First-principles data

At the r2SCAN meta-GGA level, magnesium incorporated on the silicon sublattice next to magnesium incorporated on the silicon sublattice in 4H-SiC (on the hexagonal site of Si and the quasi-cubic site of Si, net spin 3 μB at charge -1 and 2 μB at charge -2, in a metastable form at charge -2) (remark: the spin is unsure; the pair isn't bound at some charges; such barriers missed their lab check, and real ones can be far lower) shows a Marcus capture barrier (hole capture at charge -2) of 0.43 eV.
According to DD-r2SCAN, Au on Si's site next to interstitial C in diamond cubic Si (Fd-3m) (net spin 1 μB at charge 0 and 0 μB at charge -1) (remark: the spin is unsure; the same atoms are lower as another defect; may be a broken-symmetry spin state; other motions may carry the capture; such barriers missed their lab check, and real ones can be far lower) has a Marcus capture barrier (hole capture at charge -1) of 0.66 eV.
According to DD-r2SCAN, titanium incorporated on the indium sublattice next to a missing indium atom in bixbyite In₂O₃ (No. 206) (on the In site with 6 O neighbours at a mean 2.18 Å and the In site with 6 O neighbours at a mean 2.19 Å, net spin 1 μB at charge +1 and 0 μB at charge 0) (remark: one charge is never the lowest (negative U); the host also self-traps holes; such barriers missed their lab check, and real ones can be far lower) has a Marcus capture barrier (hole capture at charge 0) of 0.11 eV.
At the DD-r2SCAN level, a missing aluminum atom in θ-Al₂O₃ (No. 12) (on the Al site with 4 O neighbours at a mean 1.77 Å, net spin 3 μB at charge 0 and 2 μB at charge -1) (remark: the spin is unsure; such barriers missed their lab check, and real ones can be far lower) shows a Marcus capture barrier (hole capture at charge -1) of 0.06 eV.